Computed values

Mg-Si co-doped wurtzite GaN with 4.17% Mg and 4.17% Si on the cation sites, fully relaxed, single Ga<sub>44</sub>Mg<sub>2</sub>Si<sub>2</sub>N<sub>48</sub> SQS, single domain / r2SCAN+rVV10 (remark: this method missed its lab check) / piezoelectric strain constant d<sub>33</sub>: 2.8 pm/V / piezoelectric strain constant d<sub>31</sub>: -1.5 pm/V / piezoelectric strain constant d<sub>15</sub>: -3.3 pm/V / effective piezoelectric coefficient d33,f of a clamped film along c: 2.06 pm/V
Mg-W co-doped wurtzite AlN with 6.25% Mg and 2.08% W on the cation sites, fully relaxed, single Al<sub>44</sub>Mg<sub>3</sub>WN<sub>48</sub> SQS, single domain / r2SCAN (remark: the same calculation in r2SCAN+rVV10 missed its lab check) / piezoelectric strain constant d<sub>33</sub>: 6.3 pm/V / piezoelectric strain constant d<sub>31</sub>: -2.4 pm/V / piezoelectric strain constant d<sub>15</sub>: -2.4 pm/V / effective piezoelectric coefficient d33,f of a clamped film along c: 4.78 pm/V
La- and Ta-codoped o-Hf<sub>0.5</sub>Zr<sub>0.5</sub>O<sub>2</sub> (Pca2₁), La at 3.12% and Ta at 3.12% of the cation sublattice, σ = 0, Hf<sub>15</sub>Zr<sub>15</sub>LaTaO<sub>64</sub> SQS (one configuration), monodomain, direction 1 = longest axis, direction 3 = +P defined from the fluorite structure / r2SCAN+rVV10 (remark: not checked against measurements) / piezoelectric strain constant d<sub>33</sub>: -2.7 pm/V / piezoelectric strain constant d<sub>31</sub>: -3.4 pm/V / piezoelectric strain constant d<sub>32</sub>: -2.1 pm/V / piezoelectric strain constant d<sub>15</sub>: -2.9 pm/V / piezoelectric strain constant d<sub>24</sub>: 7.8 pm/V / effective piezoelectric coefficient d33,f of a clamped film along c: -4.46 pm/V
wurtzite GaN with Y on 41.7% of the cation sites, stress-free, one quasi-random Ga28Y20N48 cell, single domain / LDA (remark: the same calculation in r2SCAN+rVV10 missed its lab check) / piezoelectric strain constant d<sub>33</sub>: 27.1 pm/V / piezoelectric strain constant d<sub>31</sub>: -11.6 pm/V / piezoelectric strain constant d<sub>15</sub>: -6.8 pm/V / effective piezoelectric coefficient d33,f of a clamped film along c: 11.65 pm/V
Pca21-phase Hf<sub>0.5</sub>Zr<sub>0.5</sub>O<sub>2</sub> doped with 6.25% Al and 6.25% Ga (cation-site basis) and containing 3.12% compensating O vacancies (O-site basis), σ = 0, Hf<sub>14</sub>Zr<sub>14</sub>Al<sub>2</sub>Ga<sub>2</sub>O<sub>62</sub> SQS (one configuration), monodomain, direction 1 = longest axis, direction 3 = +P defined from the fluorite structure / PBEsol (remark: not checked against measurements; the polar phase is strongly distorted) / piezoelectric strain constant d<sub>33</sub>: -2.6 pm/V / piezoelectric strain constant d<sub>31</sub>: -2.4 pm/V / piezoelectric strain constant d<sub>32</sub>: -2.1 pm/V / piezoelectric strain constant d<sub>15</sub>: -2.9 pm/V / piezoelectric strain constant d<sub>24</sub>: 12.2 pm/V / effective piezoelectric coefficient d33,f of a clamped film along c: -4.02 pm/V
wurtzite Al<sub>0.75</sub>Sc<sub>0.25</sub>N doped with 4.17% In on the cation sites, fully relaxed, single Al<sub>34</sub>Sc<sub>12</sub>In<sub>2</sub>N<sub>48</sub> SQS, single domain / PBEsol (remark: the same calculation in r2SCAN+rVV10 missed its lab check) / piezoelectric strain constant d<sub>33</sub>: 16.3 pm/V / piezoelectric strain constant d<sub>31</sub>: -6.2 pm/V / piezoelectric strain constant d<sub>15</sub>: -3.2 pm/V / effective piezoelectric coefficient d33,f of a clamped film along c: 9.56 pm/V
wurtzite Ga<sub>0.75</sub>Sc<sub>0.25</sub>N doped with 16.7% Al on the cation sites, fully relaxed, single Ga<sub>28</sub>Sc<sub>12</sub>Al<sub>8</sub>N<sub>48</sub> SQS, single domain / r2SCAN (remark: the same calculation in r2SCAN+rVV10 missed its lab check) / piezoelectric strain constant d<sub>33</sub>: 9.2 pm/V / piezoelectric strain constant d<sub>31</sub>: -3.6 pm/V / piezoelectric strain constant d<sub>15</sub>: -2.9 pm/V / effective piezoelectric coefficient d33,f of a clamped film along c: 5.96 pm/V
La,F-codoped polar orthorhombic HfO<sub>2</sub> (Pca2₁) with La on 3.12% of cation sites and F on 1.56% of anion sites, σ = 0, Hf<sub>31</sub>LaO<sub>63</sub>F SQS (one configuration), monodomain, direction 1 = longest axis, direction 3 = +P defined from the fluorite structure / PBEsol (remark: not checked against measurements) / piezoelectric strain constant d<sub>33</sub>: -2.3 pm/V / piezoelectric strain constant d<sub>31</sub>: -2.7 pm/V / piezoelectric strain constant d<sub>32</sub>: -1.7 pm/V / piezoelectric strain constant d<sub>15</sub>: -2.4 pm/V / piezoelectric strain constant d<sub>24</sub>: 7.6 pm/V / effective piezoelectric coefficient d33,f of a clamped film along c: -3.67 pm/V
Pca21-phase ZrO<sub>2</sub> doped with 6.25% Y and 6.25% Gd (cation-site basis) and containing 3.12% compensating O vacancies (O-site basis), σ = 0, Zr<sub>28</sub>Y<sub>2</sub>Gd<sub>2</sub>O<sub>62</sub> SQS (one configuration), monodomain, direction 1 = longest axis, direction 3 = +P defined from the fluorite structure / PBEsol (remark: not checked against measurements; a more distorted form of the stress-free polar phase is lower) / piezoelectric strain constant d<sub>33</sub>: -2.0 pm/V / piezoelectric strain constant d<sub>31</sub>: 1.6 pm/V / piezoelectric strain constant d<sub>32</sub>: -3.0 pm/V / piezoelectric strain constant d<sub>15</sub>: 0.5 pm/V / piezoelectric strain constant d<sub>24</sub>: 12.8 pm/V / effective piezoelectric coefficient d33,f of a clamped film along c: -2.59 pm/V
wurtzite AlN with La on 16.7% of the cation sites, with the dopants filling whole columns along c, stress-free, Al40La8N48 cell, single domain / LDA (remark: the same calculation in r2SCAN+rVV10 missed its lab check) / piezoelectric strain constant d<sub>33</sub>: 4.2 pm/V / piezoelectric strain constant d<sub>31</sub>: -2.3 pm/V / piezoelectric strain constant d<sub>15</sub>: -7.7 pm/V / effective piezoelectric coefficient d33,f of a clamped film along c: 2.93 pm/V
Nb,N-codoped polar orthorhombic ZrO<sub>2</sub> (Pca2₁) with Nb on 3.12% of cation sites and N on 1.56% of anion sites, σ = 0, Zr<sub>31</sub>NbO<sub>63</sub>N SQS (one configuration), monodomain, direction 1 = longest axis, direction 3 = +P defined from the fluorite structure / HSE06 (remark: not checked against measurements) / piezoelectric strain constant d<sub>33</sub>: -1.5 pm/V / piezoelectric strain constant d<sub>31</sub>: -5.2 pm/V / piezoelectric strain constant d<sub>32</sub>: -2.7 pm/V / piezoelectric strain constant d<sub>15</sub>: -4.6 pm/V / piezoelectric strain constant d<sub>24</sub>: 7.8 pm/V / effective piezoelectric coefficient d33,f of a clamped film along c: -3.62 pm/V
B-Y co-doped wurtzite AlN with 16.7% B and 16.7% Y on the cation sites, fully relaxed, single Al<sub>32</sub>B<sub>8</sub>Y<sub>8</sub>N<sub>48</sub> SQS, single domain / LDA (remark: the same calculation in r2SCAN+rVV10 missed its lab check) / piezoelectric strain constant d<sub>33</sub>: 11.3 pm/V / piezoelectric strain constant d<sub>31</sub>: -5.1 pm/V / piezoelectric strain constant d<sub>15</sub>: -4.2 pm/V / effective piezoelectric coefficient d33,f of a clamped film along c: 7.17 pm/V